First-principles data

With HSE06, we obtain for GeTc₂O₆ [#162] a ΔHf of -1.53 eV/atom.
With r2SCAN+rVV10, we obtain for SrPb₃Se₄ [#221] a ΔHf of -1.10 eV/atom.